Simulation summary

| crystal | case | theory | remark | result |
|---|---|---|---|---|
| a shorted capacitor of wurtzite AlN (0001) between Ag(001) electrodes | 8 cation planes thick, fcc Ag strained to fit the film, abrupt single-domain model | r2SCAN+rVV10 | not checked against measurements; the electrode is strained by up to 7.0%; an electrode reconstructed | out-of-plane zero-field polarization of the structure in the film's middle (counted from the layered hexagonal structure) 130.8 μC/cm²; electric displacement field in the film's middle 127.2 μC/cm²; out-of-plane strain in the film's middle (relative to the bulk at the same in-plane lattice) -0.4 % |
| short-circuited metal-insulator-metal stack (metal: Pt(111), insulator: wurtzite Al0.67Sc0.33N(0001)) | 8 cation planes thick, ordered alloy with zigzag chains of the rarer cation, fcc Pt strained to fit the film, abrupt single-domain model, with Ga in place of all the outermost cations at its top interface, polarized toward the top interface | r2SCAN+rVV10 | not checked against measurements | out-of-plane zero-field polarization of the structure in the film's middle (counted from the layered hexagonal structure) 107.6 μC/cm²; electric displacement field in the film's middle 109.0 μC/cm²; out-of-plane strain in the film's middle (relative to the bulk at the same in-plane lattice) 0.1 %; mean out-of-plane polar cation-anion offset in the bulk 0.50 Å |
| a shorted capacitor of tetragonal (P4mm) PbZr0.5Ti0.5O3 (001) between Ir(001) electrodes | 16 cation planes thick, ending in (Zr,Ti)O2 below and PbO above, ordered alloy, fcc Ir strained to fit the film, abrupt single-domain model, polarized toward the top interface | r2SCAN+rVV10 | not checked against measurements | out-of-plane zero-field polarization of the structure in the film's middle 86.2 μC/cm²; electric displacement field in the film's middle 86.6 μC/cm²; out-of-plane strain in the film's middle (relative to the bulk at the same in-plane lattice) 0.3 %; mean out-of-plane polar cation-anion offset in the bulk 0.42 Å |